Computed values

Ge(100)-(2×1), with one SH and one H on each dimer, and every SH on the same side of the row, band of the bend of GeH bonded to three Ge (8 modes per cell), 1.3 nm² cell by DFT-PBEsol (remark: not checked against measurements) → infrared intensity I⊥ (per cell, field perpendicular to the surface plane) 0.8 km/mol
a free-standing (001) film of 6 cation layers cut from α-PbO2-type (Pbcn) GeO2, indexed on a 4.3 × 5.3 × 4.8 Å cell, 2×1 cell, with 5 H2O taken up on each face per 46 Å² cell by r²SCAN+rVV10 (remark: not checked against measurements) → average cation Bader charge in cation layer 1 from the surface (averaged over both surfaces) 2.58 e, average cation Bader charge in cation layer 2 from the surface (averaged over both surfaces) 2.59 e, average cation Bader charge in cation layer 3 from the surface (averaged over both surfaces) 2.58 e
SiH3N(CH3)2 on Si-terminated Mo3Si(110) with 7.4 Br atoms per nm² preadsorbed, surface cell area 1.35 nm² by optB88-vdW//rev-vdW-DF2 (remark: the same calculation in rev-vdW-DF2 missed its lab check on clean surfaces; it binds differently on the clean surface) → E_ads − E_ads(clean surface), positive if weaker 1.54 eV
gaseous Rh(O)H, name: hydridooxorhodium by binary-encounter-Bethe (BEB) theory on G0W0 levels//ωB97X-D3(BJ) (remark: not checked against measurements) → electron-impact TICS at 70 eV 8.17 Å², electron-impact TICS at 100 eV 8.14 Å², electron-impact TICS at 200 eV 6.80 Å², electron-impact TICS at 500 eV 4.19 Å², electron-impact TICS at 1000 eV 2.59 Å²
amorphous Ga-Zn-O with Ga:Zn = 5:1, O atom (bonded to 3 Ga; 3.93 Å from the defect) at an O vacancy with one H 2.0 Å away (charge -1; as H on metal; the missing O was bonded to 3 Ga; the metals nearest to the vacant site are Ga at 1.2 Å, Ga at 1.5 Å, Ga at 2.9 Å, Ga at 3.3 Å and Ga at 3.5 Å) by HSE06 on r²SCAN geometries (remark: such values missed their lab check; a learned potential made the glass; metals trap two of the electrons; includes a lasting rearrangement of the glass) → ¹⁷O quadrupole coupling constant (C_Q) 6.17 MHz
gas-phase protolysis Cu(hfac)(cod) + HI → Cu(cod)I + Hhfac, Hhfac: hexafluoroacetylacetone (enol), cod: 1,5-cyclooctadiene, hfac: hexafluoroacetylacetonate by transition-state theory with Eckart tunneling on PBE0-D3(BJ)//ωB97X-D3(BJ) (remark: the same calculation in ωB97M-V missed its lab check on rates) → log₁₀ of the rate coefficient in cm³ molecule⁻¹ s⁻¹ at 100 °C in the high-pressure limit -14.8, log₁₀ of the rate coefficient in cm³ molecule⁻¹ s⁻¹ at 200 °C in the high-pressure limit -14.6, log₁₀ of the rate coefficient in cm³ molecule⁻¹ s⁻¹ at 300 °C in the high-pressure limit -14.4, log₁₀ of the rate coefficient in cm³ molecule⁻¹ s⁻¹ at 400 °C in the high-pressure limit -14.3
a-In–Ga–Zn–O with cation ratio In:Ga:Zn = 5:1:3, In atom (bonded to 5 O at 2.08 to 2.21 Å), pristine, quenched model 6 by LAK on r²SCAN geometries (remark: such values missed their lab check, which had only other elements; a learned potential made the glass) → C_Q (e²qQ/h) of ¹¹⁵In 287 MHz
amorphous In-Ga-Zn oxide (In:Ga:Zn = 10:1:1), In atom (neighbours O at 2.11, 2.17, 2.20 and 2.26 Å; H at 1.92 Å; nearest metal In at 3.16 Å; 1.92 Å from the defect) at interstitial H (charge -1; as H on metal; nearest metals In at 1.9 Å, In at 2.0 Å, Zn at 2.5 Å, In at 3.0 Å and In at 3.6 Å) by LAK on r²SCAN geometries (remark: such values missed their lab check, which had only other elements; a learned potential made the glass; usually not the lowest form at this charge) → C_Q (e²qQ/h) of ¹¹⁵In 202 MHz, quadrupolar asymmetry parameter ηQ 0.10
surface-hydroxylated bixbyite-structured In2O3(111) bearing 3.4 bridge-bonded OH per nm², C atom (in C5HF6O2; bonded to 3 F and C; C-F 1.33 to 1.37 Å, C-C 1.54 Å) of reacted hexafluoroacetylacetone (enol) (split into C5HF6O2 (on In) and H (on O)), adsorbed at an areal density of 0.56/nm² by r²SCAN ΔSCF on r²SCAN+rVV10 geometries (remark: not checked against measurements; other products may be lower; less sure, as electrons probably drifted into a level that the hole pulls down) → ΔBE(C 1s) vs. Hhfac(g) (C bonded to 3 F and C, heavy neighbors at 1.32, 1.34, 1.35, 1.54 Å) -1.73 eV, final-state (screening) part of the C 1s shift (relative to C bonded to 3 F and C in gaseous Hhfac, 1.32, 1.34, 1.35 and 1.54 Å from its heavy neighbours) -1.27 eV
amorphous SiO2 slab bearing 4.1 OH per square nanometer of surface, band of the antisymmetric C-H stretch of CH3 bonded to O (6 modes per cell) at the reacting site after the step O-H* + Si(nPr)(OMe)3 → O-Si(OMe)3* + C3H8, cell area 1.5 nm² by r²SCAN+rVV10 (remark: such values missed their lab check in r2SCAN+rVV10; one small patch, and a learned potential made the glass; the product may have lower forms) → harmonic vibrational frequency (intensity-weighted average) 3098 cm-1, anharmonic vibrational frequency in the Morse approximation 2969 cm-1, ν̃_harm with H replaced by ²H 2299 cm-1
wurtzite ZnO (space group P63mc), As on Zn's site, net spin 1 μB at charge +2 and 0 μB at charge +1 by DFT-HSE06 (remark: one charge is never the lowest (negative U); such energies were too low in their lab check) → vertical optical emission energy, conduction band to defect, charge +2 before capture 0.06 eV, E_abs for hole photoemission to the valence band from q = +2 (vertical) 2.48 eV
a-In–Ga–Zn–O with cation ratio In:Ga:Zn = 3:2:1, O atom (bonded to 2 In and 2 Zn; 3.50 Å from the defect) at an O vacancy (charge +2; the missing O was bonded to 1 In, 1 Ga and 1 Zn; nearest metals Ga at 2.2 Å, In at 2.5 Å, Zn at 2.6 Å, In at 3.1 Å and Ga at 3.5 Å) by DFT-r2SCAN (remark: not checked against measurements; a learned potential made the glass; without the cell's charged background, about 0.2 eV higher per unit of positive charge; with the core hole its sign may differ) → O 1s BE shift (initial state only) vs. mean O BE of the defect-free film 0.45 eV, O 1s binding energy shift without final-state effects, relative to the same atom in the absence of the defect 0.01 eV
rocksalt magnesium oxide, Cu incorporated on the Mg sublattice, μ_tot(q = +1) = 2 μB, μ_tot(q = 0) = 1 μB by DFT-HSE06 → transition level ε(+/0) measured from the VBM 1.39 eV, donor ionization energy (+/0) 5.15 eV
TiSi2O6 (amorphous), reaction Si-O + H2O → Si-OH + H-O of one molecule with one Si-O bond, in the product state after cleavage of one typical Si–O bond (length 1.61 Å, Si–O–Si angle 155°, Si center bound to 4 O, departing O to 2 Si) by r²SCAN+rVV10 (remark: a learned potential made the glass; other bonds change too) → Bader effective charge of the Si being attacked 3.25 e, net atomic charge of the leaving O from Bader analysis -1.47 e, Bader charge q of the O from the incoming molecule -1.49 e, net atomic charge of the transferred H from Bader analysis 0.67 e
pristine (0001) facet of hexagonal-phase La2O3, C atom (bonded to 3 H and Si; one of 6 alike) of intact adsorbed SiMe3(NHSiMe3), adsorbed at an areal density of 0.83/nm² by r²SCAN on r²SCAN+rVV10 geometries (remark: a little less sure, as it converged slowly) → final-state Bader charge of C, including the core-hole charge -1.37 e, adsorbate's uptake of Bader electrons in response to core ionisation (overstates the charge transfer) 0.09
monoclinic ZrO2 (space group P21/c), Cl on O's site, on the O site with 3 Zr neighbours at a mean 2.09 Å, net spin 0 μB at charge +1 and 1 μB at charge 0 by HISS (remark: such values missed their lab check) → vertical photoionization energy for electron emission from charge state 0 1.53 eV
Na2Si2O5 (amorphous), reaction Si-O + HF → Si-F + H-O of one molecule with one Si-O bond, at one 1.58 Å bond picked for a low product, with the attacked Si bonded to 4 O, and the leaving O to 1 Si and 3 Na at angles of 98°, 104° and 114° to the bond by r²SCAN+rVV10 (remark: this method missed its lab check on reaction energies; a learned potential made the glass; other bonds change too; the search is unsure in glasses with a metal; the molecule splits at another bond first; the attacked bond doesn't fully break) → ΔE_rxn (vs. free molecule + empty glass, negative = favourable) -1.46 eV
pristine Ta(110), ordered monolayer of the sulfonic acid C4H10O3S (R-SO3H → RSO3* + ½ H2, R = butyl), surface density 5.21 molecules per nm², 2 in each cell by rev-vdW-DF2 (remark: not checked against measurements) → reaction energy per molecule relative to the uncoated surface and gas-phase molecules (negative = favorable) -2.64 eV, area-normalized reaction energy with respect to the uncoated substrate and the vapor (negative values favorable) -13.8 eV/nm², bare-surface work function Φ0 5.00 eV
NbAl3 (niobium trialuminide) (space group I4/mmm), vanadium incorporated on the Al sublattice, lowest-energy inequivalent site by DFT-r2SCAN → V Bader charge 0.46 e, V site moment, m(V) 1.20 Bohr magnetons, relaxation volume 0.7 Å³, closest V-Nb contact 2.74 Å, closest V-Al contact 2.85 Å
amorphous In-Ga oxide (In:Ga = 1:5), O atom (neighbours Ga at 1.81 Å (which has 4 O), In at 2.18 Å (6 O), In at 2.32 Å (5 O); 3.13 Å from the defect) at an O vacancy holding one H (charge -1; as H on metal; the missing O was bonded to 1 In and 2 Ga; nearest metals Ga at 1.7 Å, In at 1.9 Å, Ga at 2.1 Å, Ga at 3.1 Å and Ga at 3.6 Å) by LAK on r²SCAN geometries (remark: such values missed their lab check; a learned potential made the glass; metals trap two of the electrons, and in HSE06 such forms are almost never as stable as charge +1) → ¹⁷O quadrupole coupling constant (C_Q) -3.66 MHz, quadrupolar asymmetry parameter ηQ 0.58
Al diffusion along the Cu(111)/Ti(0001) coincidence interface, CSL-type match of 4:3 surface cells, in-plane rotation 30°, Ti strain -0.6% and -0.6% by DFT-PBEsol (remark: the same calculation in r2SCAN missed its lab check; an idealized interface) → energy difference between substitutional Al and the most stable state of Al there 0.00 eV, energy of substitutional Al paired with an Cu-site vacancy, relative to the lowest-energy Al state there 0.68 eV
otherwise H-passivated (110) surface of Si, band of the bend of SiH bonded to three Si (2 modes per cell) at the reacting site after the step Ge2H6(g) → Ge2H5* + H* (at two bonded surface atoms (bare Si and bare Si)), cell area 1.3 nm² by r²SCAN+rVV10 (remark: the product may have lower forms) → harmonic vibrational frequency (intensity-weighted average) 633 cm-1, ν̃_harm with H replaced by ²H 487 cm-1
zincblende zinc selenide (space group F-43m), Mo incorporated on the Zn sublattice by DFT-r2SCAN (remark: the spin is unsure; this charge state isn't settled) → on-site magnetic moment of Mo in the +2 charge state, integrated over the PAW sphere 1.70 Bohr magnetons, on-site magnetic moment of Mo in the +1 charge state, integrated over the PAW sphere 2.41 Bohr magnetons
W diffusion along the Σ17 (530)[001] symmetric tilt grain boundary in bcc Mo by DFT-PBEsol (remark: the same calculation in r2SCAN missed its lab check; may depend on the cell's width) → diffusion barrier of the W interstitial or interstitialcy along [3-50] 1.73 eV
hfac adsorbed on Al/Cu-terminated η2-CuAl(001) (axes b < c < a), hfac: hexafluoroacetylacetonate by RPBE//rev-vdW-DF2 (remark: the same calculation in rev-vdW-DF2 missed its lab check; some starts fell apart, so it may be short-lived) → formation energy with H2O(g), CH4(g), HF(g) and H2(g) as reference species 9.66 eV
encounter complex for gas-phase conversion of IrH(CO)4 and Zn(C2H5)2 into Ir(C2H5)(CO)4 and ZnH(C2H5) by ligand exchange, multiplicity = 1 by ωB97X-D3(BJ) → entropy relative to the separated reactants at 298 K and 1 bar -173.4 J/(mol K), Hirshfeld partial charge summed over the first reactant's atoms 0.14 e
wurtzite aluminum nitride, Si incorporated on the Al sublattice complexed with Ti incorporated on the Al sublattice, charge +1, spin 1/2, about C1 symmetry, nucleus: Al with 4 N at 1.88 to 1.89 Å, 3.13 Å from the atom with the most spin by PBEsol on HSE06 geometries → ²⁷Al nuclear quadrupole coupling constant (NQCC) -1.79 MHz, site spin magnetisation (Voronoi-cell integration) 0.006 electrons
pristine CoSi2(111) terminated by a complete Si–Co–Si triple layer, O atom (bonded to C and Ti, and to Si of the surface; one of 3 alike) of intact adsorbed Ti(OMe)4, adsorbed at an areal density of 0.91/nm² by r²SCAN on r²SCAN+rVV10 geometries → ground-state QTAIM charge of O -1.36 e, final-state Bader charge of O, including the core-hole charge -0.84 e, adsorbate's uptake of Bader electrons in response to core ionisation (overstates the charge transfer) 0.52
gaseous FeOBr2, name: dibromooxoiron by binary-encounter-Bethe (BEB) theory on G0W0 levels//ωB97X-D3(BJ) (remark: not checked against measurements) → electron-impact TICS at 100 eV 12.3 Å², electron-impact TICS at 200 eV 10.0 Å², electron-impact TICS at 500 eV 6.10 Å², electron-impact TICS at 1000 eV 3.76 Å²
pristine Cu(100), Cl atom (bonded to Si, and to Cu of the surface) of intact adsorbed SiMe3Cl, adsorbed at an areal density of 0.99/nm² by r²SCAN+rVV10 → Cl–Si bond length 2.12 Å, distance from adsorbate Cl to the bonded surface Cu atom 2.55 Å, perpendicular height above the outermost heavy atom of the adsorbate-free substrate 2.6 Å
alpha-alumina, Ga incorporated on the Al sublattice complexed with a H interstitial defect, net spin moment: 1 μB for charge -2, 0 μB for charge -3, metastable defect configuration for charge -2 by DFT-r2SCAN (remark: it has rearranged away from the named sites; the pair isn't bound at some charges) → mass-weighted lattice relaxation ΔQ between the -2 and -3 charge states 2.02 amu^½ Å, maximum ionic displacement between the -2 and -3 charge states 0.25 Å
first transition state in the aqueous oxidation of the Ge-Si bond of GeH2(OH)-SiH3 (a cluster model of SiGe) by H2O2 with NH3, 3 further explicit waters, etchant at 1 mol/L, its parts already together, multistep oxidation; at this point: Si-O forms by ωB97M-V/SMD//B3LYP-D4 → Ge–Si(leaving group) Wiberg bond index 0.96, net atomic charge of the germanium centre from intrinsic atomic orbitals 0.63 e, leaving-silicon IAO charge 0.48 e